Calculated properties

When Ge1 Hf5 Sn2 Ti1 [No. 38] is calculated with vdW-DF2, the N(E) within ~0.4 eV of EF is 0.607 states/eV per atom.
When Pd-site Pt (site 1 of 5) in Ag5 Pd7 [No. 25] (substitution level 1/21) is calculated with HISS, the N(E) within ~0.4 eV of EF is 0.425 states/eV per atom.
When Au2 Ni3 Sn2 [No. 166] is calculated with r²SCAN, the N(E) within ~0.4 eV of EF is 0.472 states/eV per atom.
When Pt substituting for Ir (4-fold site) in La3Ir4P4 [Immm] (1 in 12) is calculated with PBEsol, the N(E) within ~0.4 eV of EF is 0.427 states/eV per atom.
When CaLaAl2Si2 [P-3m1] is calculated with r²SCAN, the N(E) within ~0.4 eV of EF is 0.400 states/eV per atom.
When Co4 La1 Si1 [No. 65] is calculated with LDA, the N(E) within ~0.4 eV of EF is 1.448 states/eV per atom, the DOS spin polarization near EF is -55.08 % and the largest on-site spin moment is 0.872 Bohr magnetons.
We ran HSE12 on a neutral Cu monovacancy in Al1 Cu1 Ni1 Zn1 [No. 99] (32 atoms/cell) and found that its N(E) within ~0.4 eV of EF is 0.241 states/eV per atom.
We ran LDA on Ti-site Bi (site 1 of 4) in N8 Nb1 Ti7 [No. 166] (with 14.3% bismuth) and found that its N(E) within ~0.4 eV of EF is 0.372 states/eV per atom.
When Ir4 Sn3 Sr2 Zn1 [No. 115] is calculated with mTASK, the N(E) within ~0.4 eV of EF is 0.355 states/eV per atom.
We ran PBEsol on dititanium carbide [No. 62] and found that its N(E) within ~0.4 eV of EF is 0.697 states/eV per atom.
When Al1 La2 O1 Sr1 [No. 123] is calculated with PBEsol, the N(E) within ~0.4 eV of EF is 0.567 states/eV per atom.
When Cu3BiO4 [Pm-3n] is calculated with GAM, the N(E) within ~0.4 eV of EF is 0.424 states/eV per atom.